Compound & Symmetry & System & Method & Unrelaxed formation energy [eV] \\
\hline
cubic La$_4$As$_3$ & I$\bar{4}$3d & neutral Vac$_{As}$ center, As-rich & r²SCAN+rVV10 & 4.55 \\